Calculations on a freestanding 0.69-nm-thick (110)-oriented thin film of PtAl (space group P213) (12 atomic planes, both surfaces ending in Al 0.65 Å above the adjacent Al/Pt plane as cut, [001] transport direction, at 300 K) with r2SCAN meta-GGA (remark: not checked against measurements) yield a ballistic conductance per unit width at E − EF = -0.2 eV of 4.55 G₀/nm, a ballistic conductance per unit width at E − EF = -0.1 eV of 4.40 G₀/nm, a ballistic conductance per unit width at E − EF = +0.1 eV of 4.63 G₀/nm and a ballistic conductance per unit width at E − EF = +0.2 eV of 4.12 G₀/nm.
Calculations on a freestanding 0.68-nm-thick (110)-oriented thin film of Ir (space group Fm-3m) (slab of 5 atomic layers, ordered Cl adlayer (9.5 atoms/nm²) on the top surface, 300 K, transport along [001]) with PBEsol + non-self-consistent spin-orbit coupling on rescaled r2SCAN geometries (remark: not checked against measurements; functionals differ widely on its moments; the adsorbed atoms are so close that they probably repel and overlap) yield a ballistic conductance per unit width at E − EF = -0.2 eV of 8.48 G₀/nm, a ballistic conductance per unit width at E − EF = -0.1 eV of 8.78 G₀/nm, a ballistic conductance per unit width at E − EF = +0.1 eV of 9.26 G₀/nm and a ballistic conductance per unit width at E − EF = +0.2 eV of 8.81 G₀/nm.
Calculations on a freestanding 0.43-nm-thick (100)-oriented thin film of Mo3Al (space group Pm-3n) (3-atomic-layer film at 300 K, mixed Al–Mo termination at each surface, current flow along the less conducting <100> direction in the film plane) with RPBE on rescaled r2SCAN geometries (remark: not checked against measurements; functionals differ widely on its moments) yield a ballistic conductance per unit width at E − EF = -0.2 eV of 5.65 G₀/nm, a ballistic conductance per unit width at E − EF = -0.1 eV of 4.54 G₀/nm, a ballistic conductance per unit width at E − EF = +0.1 eV of 4.73 G₀/nm and a ballistic conductance per unit width at E − EF = +0.2 eV of 3.99 G₀/nm.
Calculations on a freestanding 0.66-nm-thick (100)-oriented thin film of CoSi (space group P213) (at 300 K, transport along the better-conducting in-plane <100> axis, 12 atomic layers thick, two Co/Si surfaces each cut 1.32 Å above the adjacent Co/Si layer) with RPBE on rescaled r2SCAN geometries (remark: not checked against measurements; functionals differ widely on its moments) yield a ballistic electrical conductance per unit transverse length of 4.34 G₀/nm, a Sharvin conductance per unit cross section GSh/A of 0.503 ×10¹⁵ S/m², a ratio of ballistic conductance per cross-sectional area to that of the bulk of 6.68, an electrical conductivity normalized to the bulk value for the same constant relaxation time of 8.19 and a ratio of majority-spin to total ballistic conductance of 69 %.